Crystal	Symmetry	System	Method	Remark	Work function [eV]	observed
body-centered cubic V	-	(10-10)-oriented surface, 11.1-Å-thick slab	HISS	-	4.06	V (Im-3m): work function 4.12 eV (thermionic)
PtSe<sub>2</sub>	-	Cl incorporated on the Se sublattice in a sheet, 7.14% Cl-doped	r²SCAN	doubtful	4.63	-
YCoSb<sub>2</sub>	#129	(101)-oriented surface, 7.8-Å-thick slab	r²SCAN	-	4.46	-
Ti<sub>4</sub>Ru	#166	(11-20)-oriented surface, 6.6-Å-thick slab	HSE	-	4.39	-
ZrTi<sub>2</sub>V<sub>2</sub>N<sub>5</sub>	#139	(001)-oriented surface, 10.6-Å-thick slab	TM	-	3.02	-
Ca<sub>3</sub>PdIn<sub>3</sub>Ge<sub>2</sub>	#189	(10-10)-oriented surface, 6.3-Å-thick slab	optB88-vdW	-	3.51	-
Ta<sub>2</sub>WAl	#123	(110)-oriented surface, 7.0-Å-thick slab	vdW-DF3-opt2	-	5.05	-
InBi	-	(010)-cut slab, film thickness ~8 Å, plane indexed on the ordered lattice, Al replacing the outermost In atoms	TASK	doubtful: the run may have ended in a false, metastable or unconverged electronic or spin state	3.97	-
Hf3Nb2C3N2	I4/mmm	(110) surface, 9.0 Å film	r²SCAN	-	2.95	-
ThPt<sub>2</sub>B<sub>2</sub>C	#139	(100)-oriented surface, 5.7-Å-thick slab	r²SCAN+SOC	-	4.31	-
W<sub>2</sub>RuPt	#139	(100)-oriented surface, 7.8-Å-thick slab	GGA-PBEsol	-	4.84	-
RhCu	#141	(101)-oriented surface, 9.9-Å-thick slab	LDA	-	4.94	-
RuNi<sub>3</sub>Al<sub>4</sub>	#123	(110)-oriented surface, 4.2-Å-thick slab	HSE	-	4.81	-
Ni<sub>2</sub>CuAl	#139	(100)-oriented surface, 3.7-Å-thick slab	LDA	-	4.93	-
Cr2PdTe6	P-31m	sheet, 2 layers	LDA	-	5.14	-
Sr<sub>2</sub>LaF<sub>8</sub>	#71	(001)-oriented surface, 6.1-Å-thick slab	GGA-PBEsol	-	6.22	-